solid Rh(C8H12)(C7H7O) (C8H12 has SMILES CC1=C(C)C(C)=C1C, C7H7O has SMILES CC([O-])=C1C=CC=C1), molecular crystal, space group P-1, 2 formula units per primitive cell, hypothetical packing copied from the Co analogue by rev-vdW-DF2 → average rhodium–carbon bond length 2.183 Å, intermolecular d$_{min}$(C···H) 2.63 Å, intermolecular d$_{min}$(O···H) 2.41 Å, minimum intermolecular H–H distance 2.30 Å, intermolecular d$_{min}$(Rh···O) 4.31 Å